Calculated properties

Formula  Symmetry  System  Functional  Remark  ²⁷Al Fermi contact coupling A_iso [MHz]  ²⁷Al dipolar hyperfine coupling b (A_∥ = a_iso + 2b) [MHz]
wurtzite AlN  P63mc  Zr on Al's site, charge 0, spin 1/2, about Cs symmetry, nucleus: Al with 4 N at 1.87 to 1.92 Å, 3.01 Å from the atom with the most spin  r2SCAN on HSE06 geometries  the isotropic part lacks core polarization  28.7  0.53
sapphire (aluminium oxide)  -  nearest-neighbor Zr_Al–Ge_Al pair, charge -1, spin 1/2, about C3 symmetry, nucleus: Al with 6 O at 1.85 to 1.98 Å, 4.75 Å from the atom with the most spin, mean of 3 alike  HSE06  the isotropic part lacks core polarization  4.72  0.33